First-principles data

Q: What does RPBE ΔSCF on r2SCAN+rVV10 geometries give for a surface Mo atom (bonded to O and 10 Mo, and to F and N of the adsorbate; 1.1 Å below the adsorbate-free surface's top heavy atom) beside reacted NF3 (split into N (on Mo) and 3 × F (on Mo)) on Mo(110)-(2×1) with 0.5 ML of O in threefold hollow sites (coverage 0.89 per nm²) (remark: its lab check passed, but had no case like this; other products may be lower)?
A: The core-level Mo 3d5/2 binding energy (from the Fermi level, calibrated to one measured line) is 228.26 eV and the core-level Mo 3d5/2 binding-energy shift (relative to the substrate's own line) is 0.36 eV.